compound & space group & system & method & result \\
\hline
tetragonal erbium niobate (ErNbO4) & No. 119 & +4.5% (001) biaxial strain & GGA-PBEsol & atomic volume 15 Å^3/atom \\
monoclinic WMo3S3Te5 & No. 6 & under an applied pressure of 4 GPa & GLLB-SC & CBM effective mass 0.52 m0 \\